Computed values

r2SCAN gives Cs2AgBi [Cmcm] a unit-cell edge length a of 11.84 angstrom, a b lattice parameter of 8.559 angstrom, a lattice parameter c of 7.029 angstrom, a D_calc of 5.433 g/cc, an average nearest-neighbor distance ⟨dNN⟩ of 3.347 angstrom and an average distance between Ag and its 2 nearest neighbours of 2.776 angstrom.